Sc2GeO5 [C2/c], +1% uniaxial strain along [010]
functional: DFT-PBEsol
ε(0): 12.2

RbIrS2 [P-3m1]
functional: DFT (LDA)
ε(0): 11.0

O8Pb2Sn3 [C2/m]
functional: DFT-PBEsol
ε(0): 13.8

Sc2O3 [C2/m]
functional: DFT-PBEsol
ε(0): 20.1
experiment: Sc2O3 (bixbyite, Ia-3): static permittivity 14